First-principles data

formula & space group & functional & remark & result \\
\hline
monoclinic strontium carbide & - & a search for surface states (r²SCAN) & may differ on a face or cut of like energy & theoretical surface E_g with a semi-local functional 2.27 eV \\
Li4HfS4 & Pnma & r²SCAN & - & bulk modulus 33 GPa \\
Mg7Cd2O9 & Immm & r²SCAN & - & bulk modulus 159 GPa \\
BeIn2O4 & Pnma & r²SCAN & - & ρ_calc 6.33 g/cc; ΔE vs. competing phases 34 meV per atom; cohesive energy 4.99 eV atom⁻¹ \\